Calculated properties

Sn4Zn4SeSTe6 (P-1) by PBEsol -> volume 25.7 Å3/atom
Ag7Ge (Fm-3m), constrained to the Pd7Ge lattice by LDA -> average DOS within approximately ±0.2 eV of the Fermi level 0.251 states/eV per atom
SrGeH6 (Fm-3m) by r2SCAN-L (remark: doubtful) -> hole conductivity effective mass (directional harmonic mean) 0.947 mₑ
LiO2Br (P4_2/ncm), -1.2% equibiaxial strain in (001) by LDA (remark: doubtful: it relaxed to a cell whose proportions differ from the given one's by over 8%) -> theoretical direct gap E_g,dir 0.997 eV
K4TlInCl6 (C2/m), +1% equibiaxial strain in (010) by HSE06 -> theoretical energy gap 4.30 eV
Mo4SeTe7 (P3m1), -1.2% equibiaxial strain in (0001) by rev-vdW-DF2 -> theoretical energy gap 0.47 eV
ZrNb (Pmm2), constrained to the TaNb lattice by r2SCAN -> theoretical energy gap 0.00 eV
ZrW2TaSi4 (C2/m) by r2SCAN -> average DOS within approximately ±0.2 eV of the Fermi level 0.551 states/eV per atom
Y2SiCrO8 (I-4) by HSE06 -> ΔE_f -2.81 eV/atom
carbon diselenide (Cmce), 4 GPa by rVV10 -> volume 22.1 Å3/atom
Rb2Si2Se5 (C2/c) by HSE06 -> volume 34.8 Å3/atom
LaRuC2 (Cmcm), sheared by +3% between the [001] and [100] axes by r2SCAN -> mean NN distance 1.876 angstrom, min. Ru–1NN distance 2.118 angstrom, longest Ru–X distance (X = first-shell neighbor) 2.192 angstrom